1. c-BP, phosphorus-site hydrogen, charge +2, H relaxed off the site: DFT-PBEsol (remark: from a small supercell, whose images affect the defect strongly) minimum hydrogen–boron separation within the combined coordination environment of H and its starting site 1.27 Å, H–B stretching force constant for the nearest B among the neighbors of H and of its initial site 12.6 eV/Å², H–B distance for the 2nd to 4th nearest B atoms among the neighbors of H and of its initial site 2.59 Å, stretching constant k(H–B) for the 2nd–4th nearest B among atoms neighboring H or its starting site -0.6 eV/Å²